Simulation summary

## ATS-structured SiO2 at a temperature of 270 K and a pressure of 2 bar
PBE-D3(BJ) results
E − E_quartz: 10.2 kJ/mol per T